{"formula": "SiH(CH₃)₃* → Si(CH₃)₃* + H* on Mo(110) precovered with 10.7 O/nm²", "case": "1.12 nm² cell", "xc": "RPBE//rev-vdW-DF2", "remark": "the layer has a lower arrangement that the search missed; the barrier may be too high, as the path starts above the reactants' lowest state; the saddle has no imaginary mode on a rigid slab; the clean surface's value is doubtful; it binds differently on the clean surface", "transition-state energy relative to that on the clean surface, both referenced to the gas phase [eV]": 0.41}